Computed values

Crystal & Space group & Case & Functional & Remark & Result \\
\hline
Sn$_{2}$GeSi & P2$_{1}$/m, no. 11 & (001) surface plane, 20.9 Å film, hydrogen-capped & HSE06 & - & ionization potential 4.7 eV \\
H$_{2}$MnPCO$_{6}$ & C2/m, no. 12 & arsenic on the phosphorus site, 1 in 4 & r²SCAN+rVV10 & doubtful: it includes the strain energy of another functional's geometry & substitution energy 3.9 eV \\
Ir$_{5}$CuAl$_{4}$ & P4/mmm, no. 123 & (110) surface plane, 8.4 Å film & r²SCAN & - & surface energy 2.4 J/m² \\
W4Mo4Cr & Fmmm & - & HSE06 & - & density of states within about 0.2 eV of the Fermi level 0.425 states/eV per atom \\
MgNbRuIr & F-43m & neutral Mg-on-Nb antisite, 32-atom cell & r²SCAN & - & mean outward shift of the defect site's first shell of neighbours 0.041 Å; largest shift of a host atom 0.043 Å \\
Mg$_{2}$GeO$_{4}$ & Imma, no. 74 & bismuth on the germanium site, 12.5% Bi & PBEsol & - & net spin moment of the cell 0.926 μB; largest spin moment on one atom 0.152 μB \\
TiMoCoAl & F$\bar{4}$3m, no. 216 & manganese on the molybdenum site, 1 in 8 & r²SCAN & - & lattice constant a 6.122 Å; mean distance from the doped site to its 8 nearest neighbours 2.638 Å; change in volume per atom -0.696 % \\
SrCaAg$_{2}$As$_{2}$ & P$\bar{3}$m1, no. 164 & - & r²SCAN+rVV10 & - & volume 23 Å³ per atom \\
InAlBP$_{3}$ & P3m1, no. 156 & - & HSE06 & - & formation energy -0.2 eV per atom \\
Nb$_{4}$InC$_{2}$Se & P$\bar{6}$m2, no. 187 & nitrogen on the carbon site, 25% N & HSE06 & - & density of states within about 0.4 eV of the Fermi level 0.359 states/eV per atom \\
Zn$_{2}$SeO$_{3}$ & Pn$\bar{3}$m, no. 224 & - & mBEEF & doubtful: the cell and its end members may not have kept one structure & energy of mixing from ZnO2 and ZnSe2 in the Fm-3m structure 133.7 meV/atom \\
CsInVCl$_{6}$ & P312, no. 149 & neutral vacancy on the chlorine sublattice, 27-atom cell, from the pure elements & PBEsol & not the ground state & formation energy 2.5 eV \\
MgAg$_{2}$GeS$_{4}$ & I$\bar{4}$, no. 82 & (100) surface plane, 8.5 Å film & HSE06 & - & calculated smallest direct gap 2.589 eV \\
Nb3CrAl2C2 & P3m1 & - & r²SCAN & - & elastic constant C33 304.7 GPa; elastic constant C44 147.9 GPa; Poisson's ratio (Hill average) 0.233; longitudinal speed of sound in a polycrystal 7.478 km/s; transverse speed of sound in a polycrystal 4.415 km/s; elastic Debye temperature 609.0 K \\
AgCl & P4$_{2}$/mnm, no. 136 & (100) surface plane, 10.6 Å film & PBEsol & - & surface energy 0.0 J/m² \\
Hf3Zn2 & P4/mmm & (110) surface, 6.8 Å film & PET-MAD-S 1.6 (machine-learned potential) & - & surface energy 2.0 J/m² \\